Computed values

Formula & System & Method & Remark & Result \\
\hline
clean W(110) & reaction Et2S2 → C2H5S* + C2H5S* (Et2S2 = diethyl disulfide), 1.13 nm² slab cell, gas phase at 10 Pa & transition-state theory on r2SCAN+rVV10 & this method missed its lab check on sticking probabilities; a lower, reacted state exists; an upper limit; no saddle was found & log10 of the reactive sticking probability at 250 °C 0.0 \\
bare TiN(100) surface & reaction [C4H10N]* + MoCl5 → Cl* + [C4H10N]MoCl4 at a full inhibitor layer of butylamine (bound by BuNH2 → C4H10N* + ½ H2; 5.6 per nm²), 1.78 nm² slab cell, gas phase at 10 Pa & transition-state theory on r2SCAN+rVV10 & not checked against measurements; from a constrained structure, not a true saddle; the top may be a constrained point on the way into the layer; with estimated vibrations & log10 of the reactive sticking probability at 400 °C 0.0 \\
bare Ru(0001) & reaction RuO4 → RuO3* + O* at a full inhibitor layer of N,N-dimethylaniline (bound by PhNMe2 → C8H10N* + ½ H2; 1.9 per nm²), 1.57 nm² cell, gas at 10 Pa & transition-state theory on optB88-vdW//r2SCAN+rVV10 & not checked against measurements; from a constrained structure, not a true saddle; other bonds change too; the inhibitors move aside, over an unknown barrier; with estimated vibrations & log10 of the reactive sticking probability at 250 °C 0.0 \\
gas-phase abstraction pathway from SiH$_2$I$_2$ + CH$_3$ to SiHI$_2$ + CH$_4$ & - & transition-state theory with Eckart tunneling on ωB97M-V//ωB97X-D3(BJ) & - & log10 P$_{rxn}$ (per collision, T = 100 °C, high-pressure limit) -5.6; log10 P$_{rxn}$ (per collision, T = 200 °C, high-pressure limit) -5.1; log10 P$_{rxn}$ (per collision, T = 300 °C, high-pressure limit) -4.7; log10 P$_{rxn}$ (per collision, T = 400 °C, high-pressure limit) -4.5 \\
gas-phase reaction RuO4 + HOSiH2OSiH2OH → RuO3(OSiH2OSiH2OH)(OH) & path: proton relay through the neighboring OH; second reactant: a molecular model of a pair of neighbouring silanols; surface modeled: silica & transition-state theory with Eckart tunneling on ωB97M-V//ωB97X-D3(BJ) & not checked against measurements; the direct proton transfer may be lower & log10 P$_{rxn}$ (per collision, T = 100 °C, high-pressure limit) -24.7; log10 P$_{rxn}$ (per collision, T = 200 °C, high-pressure limit) -20.9; log10 P$_{rxn}$ (per collision, T = 300 °C, high-pressure limit) -18.4; log10 P$_{rxn}$ (per collision, T = 400 °C, high-pressure limit) -16.6 \\
TiI4 + N2H4 → Ti(NH2NH)I3 + HI (gas-phase protonolysis) & - & transition-state theory with Eckart tunneling on ωB97M-V//ωB97X-D3(BJ) & this method missed its lab check on rates; overstated, as the saddle lies below the reactants & log10 P$_{rxn}$ (per collision, T = 100 °C, high-pressure limit) -2.5; log10 P$_{rxn}$ (per collision, T = 200 °C, high-pressure limit) -3.1; log10 P$_{rxn}$ (per collision, T = 300 °C, high-pressure limit) -3.4; log10 P$_{rxn}$ (per collision, T = 400 °C, high-pressure limit) -3.7 \\
gas-phase protolysis Ni(CH2CHCH2)Cp + N2H4 → Ni(NH2NH)Cp + CH3CHCH2 & - & transition-state theory with Eckart tunneling on ωB97M-V//ωB97X-D3(BJ) & this method missed its lab check on rates & log10 P$_{rxn}$ (per collision, T = 100 °C, high-pressure limit) -15.3; log10 P$_{rxn}$ (per collision, T = 200 °C, high-pressure limit) -13.3; log10 P$_{rxn}$ (per collision, T = 300 °C, high-pressure limit) -11.9; log10 P$_{rxn}$ (per collision, T = 400 °C, high-pressure limit) -10.8 \\
gas-phase ligand exchange Ir(MeCp)(cod) + AlH3 → IrH(cod) + AlH2(MeCp) & cod: 1,5-cyclooctadiene & transition-state theory with Eckart tunneling on ωB97M-V//ωB97X-D3(BJ) & not checked against measurements; in ωB97M-V at 300 °C it's limited by the products' separation, so only an upper bound; one step's saddle wasn't found in DFT & log10 P$_{rxn}$ (per collision, T = 100 °C, high-pressure limit) -18.4; log10 P$_{rxn}$ (per collision, T = 200 °C, high-pressure limit) -13.9; log10 P$_{rxn}$ (per collision, T = 300 °C, high-pressure limit) -11.0; log10 P$_{rxn}$ (per collision, T = 400 °C, high-pressure limit) -8.9 \\
non-crystalline TiO$_2$ with 4.1 surface OH groups per square nanometer & reaction [C6H6N]* + Ti(NMe2)4 → NMe2* + [C6H6N]Ti(NMe2)3 (Ti(NMe2)4 = tetrakis(dimethylamido)titanium) at a full inhibitor layer of aniline (bound by aniline + OH* → C6H6N* + H2O; 2.7 per nm²), less one molecule per cell,, 1.46 nm² slab cell, gas phase at 10 Pa & transition-state theory on rev-vdW-DF2//r2SCAN+rVV10 & not checked against measurements; no saddle was found; one patch of a glass that a learned potential made; the products lie above the transition state; with estimated vibrations & log10 of the reactive sticking probability at 250 °C -1.3 \\
gas-phase ligand-exchange reaction VOCl$_3$ + BH$_3$ → VH(O)Cl$_2$ + BH$_2$Cl & - & transition-state theory with Eckart tunneling on ωB97M-V//ωB97X-D3(BJ) & not checked against measurements; overstated, as the saddle lies below the reactants & log10 P$_{rxn}$ (per collision, T = 100 °C, high-pressure limit) -3.6; log10 P$_{rxn}$ (per collision, T = 200 °C, high-pressure limit) -3.8; log10 P$_{rxn}$ (per collision, T = 300 °C, high-pressure limit) -3.9; log10 P$_{rxn}$ (per collision, T = 400 °C, high-pressure limit) -4.0 \\
clean Mo(110) & reaction MoCl5 → MoCl4* + Cl* at a full inhibitor layer of (dimethylamino)trimethylsilane (bound by SiMe3(NMe2) → SiC5H14N* + ½ H2; 2.0 per nm²), less one molecule per cell,, 1.54 nm² slab cell, gas phase at 10 Pa & transition-state theory on optB88-vdW//r2SCAN+rVV10 & not checked against measurements; an upper limit; with estimated vibrations & log10 of the reactive sticking probability at 400 °C 0.0 \\
gas-phase ligand exchange TiCpCl3 + AlH3 → TiHCpCl2 + AlH2Cl & - & transition-state theory with Eckart tunneling on ωB97M-V//ωB97X-D3(BJ) & not checked against measurements; in ωB97M-V at 300 °C it's limited by collisions, so only an upper bound; overstated, as the saddle lies below the reactants & log10 P$_{rxn}$ (per collision, T = 100 °C, high-pressure limit) 0.0; log10 P$_{rxn}$ (per collision, T = 200 °C, high-pressure limit) 0.0; log10 P$_{rxn}$ (per collision, T = 300 °C, high-pressure limit) 0.0; log10 P$_{rxn}$ (per collision, T = 400 °C, high-pressure limit) -0.3 \\
gas-phase reaction Si(CH3)3(NHSi(CH3)3) + SiF(OSiH3)3 → SiF(CH3)3 + Si(CH3)3(NHSi(OSiH3)3) & second reactant: a molecular model of a fluoride; surface modeled: silica & transition-state theory with Eckart tunneling on ωB97M-V//ωB97X-D3(BJ) & not checked against measurements; part of the path wasn't followed, so the barrier may be higher & log10 P$_{rxn}$ (per collision, T = 100 °C, high-pressure limit) -21.8; log10 P$_{rxn}$ (per collision, T = 200 °C, high-pressure limit) -19.2; log10 P$_{rxn}$ (per collision, T = 300 °C, high-pressure limit) -17.4; log10 P$_{rxn}$ (per collision, T = 400 °C, high-pressure limit) -16.1 \\
gas-phase oxygen atom transfer (OAT) reaction of Co(CO)2(NO) with N2O forming CoO(CO)2(NO) and N2 & - & transition-state theory with Eckart tunneling on ωB97M-V//ωB97X-D3(BJ) & this method missed its lab check on rates; spin-contaminated; a lower saddle may exist; one step's saddle wasn't found in DFT; needs a change of spin, so may be far slower & log10 of the fraction of collisions that react via the triplet pathway at 100 °C in the high-pressure limit -18.1; log10 of the fraction of collisions that react via the triplet pathway at 200 °C in the high-pressure limit -14.9; log10 of the fraction of collisions that react via the triplet pathway at 300 °C in the high-pressure limit -12.9; log10 of the fraction of collisions that react via the triplet pathway at 400 °C in the high-pressure limit -11.4 \\
gas-phase formation of AlH(CH$_3$O)(CH$_3$) and CH$_4$ from AlH(CH$_3$)$_2$ and CH$_3$OH by protonolysis & - & transition-state theory with Eckart tunneling on ωB97M-V//ωB97X-D3(BJ) & this method missed its lab check on rates; overstated, as the saddle lies below the reactants & log10 P$_{rxn}$ (per collision, T = 100 °C, high-pressure limit) -2.8; log10 P$_{rxn}$ (per collision, T = 200 °C, high-pressure limit) -3.3; log10 P$_{rxn}$ (per collision, T = 300 °C, high-pressure limit) -3.6; log10 P$_{rxn}$ (per collision, T = 400 °C, high-pressure limit) -3.7 \\
gas-phase oxidative addition of Si$_2$H$_6$ to RhCl(CO)$_2$ to form Rh(SiH$_3$)$_2$Cl(CO)$_2$ & - & transition-state theory with Eckart tunneling on ωB97M-V//ωB97X-D3(BJ) & this method missed its lab check on rates; in ωB97M-V at 300 °C it's limited by collisions, so only an upper bound; overstated, as the saddle lies below the reactants; may be far slower at low pressure & log10 P$_{rxn}$ (per collision, T = 100 °C, high-pressure limit) 0.0; log10 P$_{rxn}$ (per collision, T = 200 °C, high-pressure limit) 0.0; log10 P$_{rxn}$ (per collision, T = 300 °C, high-pressure limit) -0.1; log10 P$_{rxn}$ (per collision, T = 400 °C, high-pressure limit) -0.3 \\
gas-phase silylation Ti(N(CH3)2)3Cp + SiH4 → Ti(N(CH3)2)3(SiH3) + CpH & - & transition-state theory with Eckart tunneling on ωB97M-V//ωB97X-D3(BJ) & not checked against measurements & log10 P$_{rxn}$ (per collision, T = 100 °C, high-pressure limit) -38.7; log10 P$_{rxn}$ (per collision, T = 200 °C, high-pressure limit) -31.5; log10 P$_{rxn}$ (per collision, T = 300 °C, high-pressure limit) -26.7; log10 P$_{rxn}$ (per collision, T = 400 °C, high-pressure limit) -23.4 \\
the gas-phase abstraction HfI4 + CH3 → HfI3 + CH3I & - & transition-state theory with Eckart tunneling on ωB97M-V//ωB97X-D3(BJ) & not checked against measurements; in ωB97M-V at 300 °C it's limited by the products' separation, so only an upper bound; part of the path wasn't followed, so the barrier may be higher; strong spin-orbit coupling is left out & log10 P$_{rxn}$ (per collision, T = 100 °C, high-pressure limit) -13.6; log10 P$_{rxn}$ (per collision, T = 200 °C, high-pressure limit) -10.5; log10 P$_{rxn}$ (per collision, T = 300 °C, high-pressure limit) -8.7; log10 P$_{rxn}$ (per collision, T = 400 °C, high-pressure limit) -7.7 \\
gas-phase reaction C6H5NH2 + Si(O)(OSiH3)2 → Si(OH)(OSiH3)2(NHC6H5) & second reactant: a molecular model of a silanone, which is an Si=O; surface modeled: silica & transition-state theory with Eckart tunneling on ωB97M-V//ωB97X-D3(BJ) & not checked against measurements; in ωB97M-V at 300 °C it's limited by collisions, so only an upper bound; overstated, as the saddle lies below the reactants & log10 P$_{rxn}$ (per collision, T = 100 °C, high-pressure limit) 0.0; log10 P$_{rxn}$ (per collision, T = 200 °C, high-pressure limit) 0.0; log10 P$_{rxn}$ (per collision, T = 300 °C, high-pressure limit) 0.0; log10 P$_{rxn}$ (per collision, T = 400 °C, high-pressure limit) -0.4 \\
the gas-phase ligand exchange SiF4 + Al(CH3)3 → SiF3CH3 + Al(CH3)2F & - & transition-state theory with Eckart tunneling on ωB97M-V//ωB97X-D3(BJ) & not checked against measurements & log10 P$_{rxn}$ (per collision, T = 100 °C, high-pressure limit) -8.9; log10 P$_{rxn}$ (per collision, T = 200 °C, high-pressure limit) -8.1; log10 P$_{rxn}$ (per collision, T = 300 °C, high-pressure limit) -7.5; log10 P$_{rxn}$ (per collision, T = 400 °C, high-pressure limit) -7.1 \\
gas-phase oxidative addition of Si$_2$H$_6$ to Co(CO)$_3$ to form Co(SiH$_3$)$_2$(CO)$_3$ & - & transition-state theory with Eckart tunneling on ωB97M-V//ωB97X-D3(BJ) & this method missed its lab check on rates; overstated, as the saddle lies below the reactants; may be far slower at low pressure & log10 P$_{rxn}$ (per collision, T = 100 °C, high-pressure limit) -2.2; log10 P$_{rxn}$ (per collision, T = 200 °C, high-pressure limit) -2.8; log10 P$_{rxn}$ (per collision, T = 300 °C, high-pressure limit) -3.1; log10 P$_{rxn}$ (per collision, T = 400 °C, high-pressure limit) -3.4 \\
non-crystalline HfO$_2$ with 6.7 surface OH groups per square nanometer & reaction [C5H7O2]* + Hf(OtBu)4 → OtBu* + [C5H7O2]Hf(OtBu)3* (Hf(OtBu)4 = tetrakis(tert-butoxo)hafnium) at a full inhibitor layer of acetylacetone (enol) (bound by Hacac + OH* → C5H7O2* + H2O; 3.3 per nm²), 1.19 nm² slab cell, gas phase at 10 Pa & transition-state theory on ωB97M-V//r2SCAN+rVV10 & not checked against measurements; a higher saddle may lie on the way; an unconfirmed saddle; one patch of a glass that a learned potential made; with estimated vibrations & log10 of the reactive sticking probability at 250 °C -32.7 \\
amorphous MoO$_3$ with an OH density of 4.1 nm⁻², as a model of native Mo oxide & reaction O-H* + HfCp(NMe2)3 → O-Hf(C5H5)(NMe2)2* + HNMe2 (HfCp(NMe2)3 = (cyclopentadienyl)tris(dimethylamido)hafnium), 1.46 nm² slab cell, gas phase at 10 Pa & transition-state theory on rev-vdW-DF2//r2SCAN+rVV10 & this method missed its lab check on sticking probabilities; an upper limit; no saddle was found; one patch of a glass that a learned potential made & log10 of the reactive sticking probability at 250 °C 0.0 \\
the gas-phase ligand exchange SiH3N(CH3)2 + Zn(C2H5)2 → SiH2(CH2CH3)(N(CH3)2) + ZnH(C2H5) & - & transition-state theory with Eckart tunneling on ωB97M-V//ωB97X-D3(BJ) & not checked against measurements & log10 P$_{rxn}$ (per collision, T = 100 °C, high-pressure limit) -19.3; log10 P$_{rxn}$ (per collision, T = 200 °C, high-pressure limit) -16.7; log10 P$_{rxn}$ (per collision, T = 300 °C, high-pressure limit) -15.1; log10 P$_{rxn}$ (per collision, T = 400 °C, high-pressure limit) -13.9 \\